Computed values

- La2Ti2O7 in Cmc21, Ce substituting for La (7-fold site), 1 in 8: MACE-MPA-0 (machine-learned potential) ΔE_sub 0.29 eV